Calculated properties

crystal & symmetry & method & result \\
\hline
cubic C8H24Cl6N2Re & Fm-3m & r2SCAN+rVV10 & absolute value of the spin moment μS at the Re site (SOC included) 1.79 Bohr magnetons; total spin magnetic moment with spin-orbit coupling 2.94 μB per formula unit \\
HfFe4B & P6/mmm & DFT-r2SCAN & absolute value of the spin moment μS at the Hf site (SOC included) 0.42 Bohr magnetons; total spin magnetic moment with spin-orbit coupling 7.85 μB per formula unit \\
orthorhombic KNiNpS3 & Cmcm & DFT-r2SCAN & absolute value of the spin moment μS at the Ni site (SOC included) 0.81 Bohr magnetons; absolute value of the spin moment μS at the Np site (SOC included) 2.85 Bohr magnetons \\
triclinic KSn2VBr8 & P-1 & r2SCAN+U+rVV10 & absolute value of the spin moment μS at the V site (SOC included) 1.85 Bohr magnetons \\
cubic AlMo4Te4Se4 & F-43m & DFT-r2SCAN & absolute value of the spin moment μS at the Mo site (SOC included) 0.19 Bohr magnetons; total spin magnetic moment with spin-orbit coupling 0.99 μB per formula unit \\
Rb4YNp3S8 & R-3m & r2SCAN+rVV10 & absolute value of the spin moment μS at the Np site (SOC included) 3.52 Bohr magnetons; total spin magnetic moment with spin-orbit coupling 11.63 μB per formula unit \\
monoclinic Sr10Cu5WMo4O30 & C2/m & DFT-r2SCAN & absolute value of the spin moment μS at the Cu site (SOC included) 0.66 Bohr magnetons \\
monoclinic KSr2PuBr8 & P2/m & r2SCAN+U & absolute value of the spin moment μS at the Pu site (SOC included) 4.65 Bohr magnetons; total spin magnetic moment with spin-orbit coupling 4.86 μB per formula unit \\
orthorhombic Sc2RhPuO8 & Cmmm & r2SCAN+U & absolute value of the spin moment μS at the Rh site (SOC included) 0.53 Bohr magnetons; absolute value of the spin moment μS at the Pu site (SOC included) 2.15 Bohr magnetons \\
tetragonal HfMn2Pd9 & P4/mmm & DFT-r2SCAN & absolute value of the spin moment μS at the Mn site (SOC included) 4.16 Bohr magnetons \\
tetragonal Hf2ZrMn & P4/mmm & DFT-r2SCAN & absolute value of the spin moment μS at the Hf site (SOC included) 0.19 Bohr magnetons; absolute value of the spin moment μS at the Mn site (SOC included) 3.61 Bohr magnetons \\
orthorhombic TlCdVF6 & Imma & r2SCAN+U & absolute value of the spin moment μS at the V site (SOC included) 1.51 Bohr magnetons \\
cubic Hf2FeRh & Fm-3m & DFT-r2SCAN & absolute value of the spin moment μS at the Fe site (SOC included) 1.68 Bohr magnetons \\
monoclinic K3Sc2NpS6 & C2/m & DFT-r2SCAN & absolute value of the spin moment μS at the Np site (SOC included) 3.43 Bohr magnetons \\
cubic FePt6Cu & Fm-3m & DFT-r2SCAN & absolute value of the spin moment μS at the Fe site (SOC included) 3.51 Bohr magnetons; absolute value of the spin moment μS at the Pt site (SOC included) 0.19 Bohr magnetons; total spin magnetic moment with spin-orbit coupling 4.38 μB per formula unit \\
monoclinic Gd4PtSi3 & Pm & DFT-r2SCAN & absolute value of the spin moment μS at the Gd site (SOC included) 7.15 Bohr magnetons; total spin magnetic moment with spin-orbit coupling 30.01 μB per formula unit \\
orthorhombic KW2O2Br6 & Immm & r2SCAN+U+rVV10 & absolute value of the spin moment μS at the W site (SOC included) 0.66 Bohr magnetons; absolute value of the spin moment μS at the O site (SOC included) 0.15 Bohr magnetons \\
monoclinic K2UGeTe4 & P2/m & r2SCAN+rVV10 & absolute value of the spin moment μS at the U site (SOC included) 2.02 Bohr magnetons \\
monoclinic NiPu2O8 & C2/m & DFT-r2SCAN & absolute value of the spin moment μS at the Ni site (SOC included) 1.52 Bohr magnetons; absolute value of the spin moment μS at the Pu site (SOC included) 1.05 Bohr magnetons; total spin magnetic moment with spin-orbit coupling 3.85 μB per formula unit \\
monoclinic K2Li3IrO6 & C2/m & DFT-r2SCAN & absolute value of the spin moment μS at the Ir site (SOC included) 0.69 Bohr magnetons \\
hexagonal Am(CO3)F & P-62m & DFT-r2SCAN & absolute value of the spin moment μS at the Am site (SOC included) 5.24 Bohr magnetons; total spin magnetic moment with spin-orbit coupling 1.94 μB per formula unit \\
tetragonal Ra4Fe2S4I5 & I4/m & r2SCAN+rVV10 & absolute value of the spin moment μS at the Fe site (SOC included) 3.23 Bohr magnetons \\
tetragonal MnSbF4 & I41/amd & r2SCAN+U & absolute value of the spin moment μS at the Mn site (SOC included) 4.08 Bohr magnetons \\
Cm(SO4)(OH) & P21/c & DFT-r2SCAN & magnitude of the Cm spin magnetic moment with spin-orbit coupling 6.30 Bohr magnetons \\
tetragonal BaEuI2F2 & P4mm & r2SCAN+rVV10 & absolute value of the spin moment μS at the Eu site (SOC included) 6.77 Bohr magnetons; total spin magnetic moment with spin-orbit coupling 6.98 μB per formula unit \\
monoclinic BaCuPuSe4 & P21/m & r2SCAN+rVV10 & absolute value of the spin moment μS at the Pu site (SOC included) 4.26 Bohr magnetons; total spin magnetic moment with spin-orbit coupling 4.07 μB per formula unit \\
rhombohedral Tl3Bi3US8 & R-3m & r2SCAN+rVV10 & absolute value of the spin moment μS at the U site (SOC included) 1.77 Bohr magnetons \\
orthorhombic Mg6MnPt5 & Immm & DFT-r2SCAN & absolute value of the spin moment μS at the Mn site (SOC included) 4.03 Bohr magnetons; total spin magnetic moment with spin-orbit coupling 3.73 μB per formula unit \\
SrOsO4 & Pbcm & DFT-r2SCAN & absolute value of the spin moment μS at the Os site (SOC included) 0.58 Bohr magnetons \\
triclinic CuTi3Sn2(PO4)6 & P1 & r2SCAN+U & absolute value of the spin moment μS at the Cu site (SOC included) 0.78 Bohr magnetons; total spin magnetic moment with spin-orbit coupling 1.00 μB per formula unit \\
monoclinic CsCeSnS4 & P21/m & r2SCAN+rVV10 & absolute value of the spin moment μS at the Ce site (SOC included) 0.98 Bohr magnetons \\
tetragonal MnRuSn4 & I4/mcm & DFT-r2SCAN & absolute value of the spin moment μS at the Mn site (SOC included) 4.04 Bohr magnetons \\